First-principles data

Within PET-OMat-S (machine-learned potential), V2RhGa (I4/mmm) (remark: without LO-TO splitting) is found to have a highest Γ-point phonon frequency of 291 cm-1.